DFT results

PBEsol on r²SCAN geometries predicts that In diffusing by the vacancy mechanism in orthorhombic rhodium monosilicide (RhSi) [Pnma] (on Si's site, paired with a vacancy of Si, axes b < a < c, rich limits set by the pure elements or spontaneous vacancies, ignoring other compounds) (remark: the same calculation in r2SCAN missed its lab check; diffusion in real samples may be far faster) has an activation energy of diffusion with equilibrium vacancies, Rh-rich of 2.47 eV and an activation energy of diffusion with equilibrium vacancies, Si-rich of 4.24 eV.